Calculated properties

## Sr2MgPd2 in C2/m
r2SCAN results
intensity reflection coefficient at 450 nm: 45 %
intensity reflection coefficient at 550 nm: 51 %
intensity reflection coefficient at 633 nm: 58 %
intensity reflection coefficient at 650 nm: 58 %

## Cs6Fe3Br14 in P1
r2SCAN+U+rVV10 results
minimum Fe–Br interatomic distance: 2.35 Å
minimum Cs–Br interatomic distance: 3.46 Å

## Sr2LaF8 in Immm
r2SCAN results
magnetization M: 0.09 Bohr magnetons per atom

## SmCoAsO in P4/nmm
r2SCAN results
volume: 16.0 Å³ per atom

## KLiCeSe3 in P2_1/m
r2SCAN+rVV10 results
hole effective mass at 14° from the normal to the bc plane: 3.6 mₑ
hole mass along the b-axis: 4.0 mₑ
hole effective mass mh* at 14° from [001]: 4.9 mₑ

## Sc2RhIn in P4/mmm
r2SCAN results
bulk resistivity times mean free path along the axis where the product is largest: 16.2 ×10⁻¹⁶ Ω m²

## C4S6 in P21/c
r2SCAN results
Eg (r2SCAN, no SOC): 1.78 eV

## Ag4InBi in F-43m
r2SCAN results
CIELAB lightness: 84
a* value: -2
CIELAB b*: -4
C*: 4